Compound & Symmetry & Case & Theory & Remark & Result \\
\hline
cubic VW & Fd-3m & -0.75% biaxial strain in the (111) plane & MS-PBEl & - & DOS within ~0.2 eV of E_F 0.893 states/eV per atom; mean magnitude of the group velocity on the Fermi surface 5.129 10⁵ m/s \\
Mg2RuAl & P63/mmc & - & HSE12s & - & DOS within ~0.2 eV of E_F 0.486 states/eV per atom \\
rhombohedral MgFeF6 & R-3 & - & PBEsol & doubtful: the average over energy may be far from the value at the Fermi level itself, and can even change the other way & DOS within ~0.2 eV of E_F 0.572 states/eV per atom \\
monoclinic NbPt2S3Se3 & Cm & - & HSE06+D3(BJ) & - & DOS within ~0.2 eV of E_F 0.208 states/eV per atom \\